{"compound": "orthorhombic ordered Si0.5Sn0.5", "space_group": "Imm2, #44", "method": "GFN1-xTB (tight binding)", "compression modulus [GPa]": 60}
{"compound": "tetragonal LaSi2NbO8", "space_group": "I-4m2, #119", "method": "MACE-MPA-0 (machine-learned potential)", "formation energy [eV atom⁻¹]": -2.9}
{"compound": "tetragonal FeCdRb2F6", "space_group": "P4/mmm, #123", "method": "PBE+U", "formation energy [eV atom⁻¹]": -2.8}
{"compound": "monoclinic ordered AlP0.875As0.125", "space_group": "Cm, #8", "method": "GGA-PBEsol", "formation energy [eV atom⁻¹]": -0.3}
{"compound": "cubic Al4PN3", "space_group": "P-43m, #215", "method": "GGA-PBE", "compression modulus [GPa]": 145}
{"compound": "trigonal Ge3C", "space_group": "P3m1, #156", "system": "-2.4% uniaxial strain along [11-20]", "method": "GGA-PBEsol", "⟨ε⊥⟩ [%]": 0.611}
{"compound": "MnAl", "space_group": "Pm-3m", "system": "+3% shear strain between [110] and [001]", "method": "GGA-PBE", "magnetization M [Bohr magnetons per atom]": 0.9}
{"compound": "Al2Ga6Te3Se3S2", "space_group": "Pm", "system": "at 4.5 GPa", "method": "PBE+D3(BJ)", "effective mass of electrons [m_e]": 0.49}
{"compound": "trigonal Sn2GeSe3", "space_group": "P-3m1, #164", "method": "HSE06@PBE", "remark": "doubtful: the step to a band edge, which was taken from another method's bands, may not hold here", "theoretical band gap [eV]": 0.0}
{"compound": "NbWS4", "system": "sheet, +1% biaxial strain in its plane", "method": "DFT-LDA", "mean density of states in a window of roughly ±0.2 eV centred on EF [states/eV per atom]": 0.438, "strain energy [meV atom⁻¹]": 3.107, "average in-plane stress (tensile positive) [N/m]": 1.622}
{"compound": "cubic In", "space_group": "Im-3m, #229", "method": "GGA-PBE", "mean density of states in a window of roughly ±0.2 eV centred on EF [states/eV per atom]": 0.481, "Fermi-surface average of vF [10⁵ m/s]": 14.35, "elastic tensor component C11 [GPa]": 34.60, "elastic tensor component C12 [GPa]": 35.70, "elastic tensor component C44 [GPa]": 9.27, "Voigt–Reuss–Hill shear modulus [GPa]": 2.84, "measured": "In (A6 (tetragonal), I4/mmm): shear modulus = 3.63 GPa"}
{"compound": "Li4OI2", "system": "2D form, +1.5% biaxial strain in its plane", "method": "GGA-PBEsol", "electron affinity [eV]": 1.6}
{"compound": "monoclinic InSc2Y3N6", "space_group": "Cm, #8", "method": "GGA-PBEsol", "formation energy [eV atom⁻¹]": -1.6}
{"compound": "cubic SnHf3", "space_group": "Fm-3m, #225", "method": "r²SCAN", "remark": "without LO-TO splitting", "maximum zone-center phonon frequency (no LO-TO splitting) [cm-1]": 159}
{"compound": "monoclinic GePb2O6", "space_group": "C2, #5", "method": "MACE-MPA-0 (machine-learned potential)", "frequency of the lowest Γ-point optical mode (negative values denote imaginary frequencies) [cm-1]": 65.07}
{"compound": "cubic Ti2SrBaO6", "space_group": "Fm-3m, #225", "system": "+2.4% biaxial strain in the (001) plane", "method": "MACE-MPA-0 (machine-learned potential)", "strain energy [meV atom⁻¹]": 13.80, "average in-plane stress (σxx + σyy)/2 (tensile > 0) [GPa]": 6.918}
{"compound": "SrAl4", "space_group": "I4/mmm", "system": "-3% uniaxial strain along [001]", "method": "revPBE+D3(BJ)", "average volume per atom [Å3/atom]": 21}
{"compound": "orthorhombic NiHfSi2", "space_group": "Pmn2_1, #31", "system": "+0.5% biaxial strain in the (001) plane", "method": "CHGNet 0.3.0 (machine-learned potential)", "average volume per atom [Å3/atom]": 14}
{"compound": "CSi3", "space_group": "R3m", "method": "GGA-PBEsol", "formation energy [eV atom⁻¹]": 0.2}
{"compound": "YCdInO4", "space_group": "R3m", "system": "on the lattice of ScCdInO4", "method": "DFT-LDA", "mean nearest-neighbour distance [Å]": 2.089, "Y-site bond length averaged over the 5 nearest neighbours [Å]": 2.082}
{"compound": "beta-MnO2", "space_group": "P42/mnm", "method": "GGA-PBEsol", "remark": "not the ground state; doubtful", "mean density of states in a window of roughly ±0.2 eV centred on EF [states/eV per atom]": 0.212, "DOS spin polarization near EF [%]": 34.40}
{"compound": "rhombohedral Ga3InCd2O8", "space_group": "R-3m, #166", "method": "r2SCAN+D3(BJ)", "theoretical band gap [eV]": 1.9}
{"compound": "SiGe", "space_group": "Pmma", "system": "-3% biaxial strain in the (010) plane", "method": "AM05", "theoretical band gap [eV]": 0.0, "measured": "Si0.5Ge0.5 (alloy, amorphous): optical gap = 1.45 eV (film, hydrogenated a-Si,Ge:H, about 50 at.% Ge, glow discharge, Tauc plot)"}
{"compound": "monoclinic SnNiCu2", "space_group": "Pm, #6", "system": "+0.5% uniaxial strain along [100]", "method": "MACE-MPA-0 (machine-learned potential)", "strain energy [meV atom⁻¹]": 0.120, "uniaxial stress σ (positive in tension) [GPa]": 0.554}